Formula, Space group, System, Functional, Theoretical max. energy gap near E_F [eV], Theoretical energy separation between the highest filled and lowest empty states [eV]
SrSeO3, Pnma, "Zr substituting for Se, 1 in 8", DSH, 6.980, 6.980